Calculated properties

hybrid DFT (HSE06) gives the Al_Hf–F_O pair in Hf1 O2 (Pca2₁) (charge -1, spin 1/2, on the O site with 3 Hf at a mean 2.10 Å, about C1 symmetry, nucleus: Hf with 6 O at 2.05 to 2.38 Å and 1 F at 2.47 Å, with the most spin) (remark: hardly checked against measurements for such a metal; this charge is never the stable one; the electron may be partly the host's own; the orbital term is left out, and may be large; the isotropic part lacks core polarization) an isotropic hyperfine coupling constant of ¹⁷⁷Hf of 15.4 MHz and a ¹⁷⁷Hf dipolar HFC A_dip (A∥ = A_iso + 2A_dip) of 6.52 MHz.